Calculated properties

Within r2SCAN+rVV10, averaged at 300 K, KYSiS4 [P21] is found to have a mean hole mass of 1.57 mₑ.
Within a calculation of effective masses (r2SCAN on HSE06's structure, without spin-orbit coupling), Li2GeTeO6 [R3] is found to have a mean hole mass of 6.32 mₑ, a density-of-states mass of the electrons of 0.55 mₑ, an electron mass in the lightest direction of 0.49 mₑ, an electron mass in the heaviest direction of 0.75 mₑ, an electrons' distance to the next band at their edge of 3.21 eV and a density-of-states mass of the holes of 19.39 mₑ.
RhTe6Br3 [R-3c] was studied in r2SCAN+D4, averaged at 300 K, where its mean hole mass equals 0.95 mₑ.
TlTaS3 [Pnma] was studied in r2SCAN, averaged at 300 K, where its mean hole mass equals 1.27 mₑ.
Within r2SCAN, averaged at 300 K, RbZn4AsP2 [R-3m] is found to have a mean hole mass of 0.55 mₑ.
Within r2SCAN, averaged at 300 K, LiYS2 [I41/amd] is found to have a mean hole mass of 0.93 mₑ.
LiBa2CuH6 [P4/mmm] was studied in a calculation of effective masses (r2SCAN on HSE06's structure, without spin-orbit coupling), where its mean hole mass equals 0.35 mₑ, its density-of-states mass of the electrons equals 0.60 mₑ, its electron mass in the lightest direction equals 0.51 mₑ, its electron mass in the heaviest direction equals 0.65 mₑ, its electrons' distance to the next band at their edge equals 0.08 eV and its density-of-states mass of the holes equals 0.37 mₑ.
Within a calculation of effective masses (r2SCAN on HSE06's structure, without spin-orbit coupling), CrVO4-type AlPO4 is found to have a mean hole mass of 2.12 mₑ, a density-of-states mass of the electrons of 0.46 mₑ, an electron mass in the lightest direction of 0.43 mₑ, an electron mass in the heaviest direction of 0.48 mₑ, an electrons' distance to the next band at their edge of 2.79 eV and a density-of-states mass of the holes of 3.05 mₑ.
BiSCl [Pnma] was studied in r2SCAN, averaged at 300 K, where its mean hole mass equals 1.48 mₑ.
Within r2SCAN, averaged at 300 K, TbCrSe3 [Pnma] is found to have a mean hole mass of 0.51 mₑ.
Mg2AsI [P-3m1] was studied in r2SCAN+rVV10, averaged at 300 K, where its mean hole mass equals 1.262 mₑ.
BiOAt [R-3m] was studied in r2SCAN+rVV10, averaged at 300 K, where its mean hole mass equals 0.90 mₑ.
Within r2SCAN, averaged at 300 K, BaMnZnP2 [I-4m2] is found to have a mean hole mass of 0.48 mₑ.
Within r2SCAN+rVV10, averaged at 300 K, K2AgAsCl6 [Fm-3m] is found to have a mean hole mass of 0.38 mₑ.
Within r2SCAN+rVV10, averaged at 300 K, spinel CdAl2Se4 is found to have a mean hole mass of 0.62 mₑ.
Cu4SI2 [P-3m1] was studied in r2SCAN+D4, averaged at 300 K, where its mean hole mass equals 1.00 mₑ.
Within r2SCAN+D4, averaged at 300 K, WMo2Te6 [P-6m2] is found to have a mean hole mass of 1.04 mₑ.
AuInSnTe4 [I-4] was studied in r2SCAN+rVV10, averaged at 300 K, where its mean hole mass equals 0.38 mₑ.
Ag2MgGeTe4 [I-4] was studied in r2SCAN+rVV10, averaged at 300 K, where its mean hole mass equals 0.55 mₑ.
Within r2SCAN, averaged at 300 K, CsBiO2 [C2/c] is found to have a mean hole mass of 2.89 mₑ.
BN [F-43m] was studied in a calculation of effective masses (r2SCAN on HSE06's structure, without spin-orbit coupling), where its mean hole mass equals 0.62 mₑ, its density-of-states mass of the electrons equals 0.88 mₑ, its electron mass in the lightest direction equals 0.38 mₑ, its electron mass in the heaviest direction equals 0.38 mₑ, its electrons' distance to the next band at their edge equals 4.91 eV and its density-of-states mass of the holes equals 2.16 mₑ.
Mg4ZnO5 [I4/mmm] was studied in r2SCAN, averaged at 300 K, where its mean hole mass equals 0.87 mₑ.
Within a calculation of effective masses (r2SCAN on HSE06+D3's structure, without spin-orbit coupling), rhombohedral BiI3 [R-3] is found to have a mean hole mass of 1.48 mₑ, a density-of-states mass of the electrons of 1.63 mₑ, an electron mass in the lightest direction of 0.57 mₑ, an electron mass in the heaviest direction of 2.02 mₑ, an electrons' distance to the next band at their edge of 0.25 eV and a density-of-states mass of the holes of 5.09 mₑ.
Within a calculation of effective masses (r2SCAN on HSE06's structure, without spin-orbit coupling), SrTa2O6 [P4/mmm] is found to have a mean hole mass of 1.93 mₑ, a density-of-states mass of the electrons of 0.97 mₑ, an electron mass in the lightest direction of 0.30 mₑ, an electron mass in the heaviest direction of 21.69 mₑ, an electrons' distance to the next band at their edge of 0.16 eV and a density-of-states mass of the holes of 5.43 mₑ.
KYS2 [R-3m] was studied in PBE, averaged at 300 K, where its mean hole mass equals 0.901 mₑ.
Within r2SCAN+U, averaged at 300 K, Ni2CrSbO6 [R3] is found to have a mean hole mass of 5.66 mₑ.
NaCuMnS2 [P3m1] was studied in r2SCAN+rVV10, averaged at 300 K, where its mean hole mass equals 0.84 mₑ.
alpha-GeSe [Pnma] was studied in r2SCAN, averaged at 300 K, where its mean hole mass equals 0.41 mₑ.
anti-K2NiF4-type Ba4Sb2O was studied in r2SCAN, averaged at 300 K, where its mean hole mass equals 0.40 mₑ.
Within r2SCAN+rVV10, averaged at 300 K, Cu4ZrTe4 [P-43m] is found to have a mean hole mass of 1.21 mₑ.
InTe [C2/m] was studied in r2SCAN+rVV10, averaged at 300 K, where its mean hole mass equals 0.31 mₑ. When InTe (tetragonal, I4/mcm) is measured, the hole mass is 0.26 m_e.
Within r2SCAN, averaged at 300 K, scheelite-type LuAsO4 is found to have a mean hole mass of 3.39 mₑ.